DFT results

| compound | system | theory | remark | isotropic ⁹⁵Mo hyperfine coupling a [MHz] | axial ⁹⁵Mo hyperfine coupling b (A∥ = a + 2b) [MHz] |
|---|---|---|---|---|---|
| bixbyite indium(III) oxide | Mo_In-N_O, charge +1, spin 1/2, on the In site with 6 O at a mean 2.19 Å, about C1 symmetry, nucleus: Mo with 1 N at 1.76 Å and 5 O at 1.99 to 2.21 Å, part of the defect and with the most spin | HSE06 | transition-metal guests' couplings missed their lab check; the orbital term is left out, and may be large | 103 | 32.4 |